Simulation summary

According to HSE06, a Cu interstitial defect paired with Ga at the Al position in α-Al2O3 (charge +3, spin 1, about C1 symmetry, nucleus: Cu with 6 O at 1.90 to 1.92 Å and 1 Al at 2.28 Å, part of the defect and with the most spin) (remark: transition-metal guests' couplings missed their lab check; much of the isotropic part may be the PAW potential's error; the orbital term is left out, and may be large) has a copper-63 hyperfine interaction along the principal axis of weakest coupling of -285 MHz, an intermediate-magnitude principal value of the ⁶³Cu hyperfine tensor of -286 MHz, a largest-magnitude principal value of the ⁶³Cu hyperfine tensor of -312 MHz and a core-shell contribution to the ⁶³Cu isotropic HFCC of -146 MHz.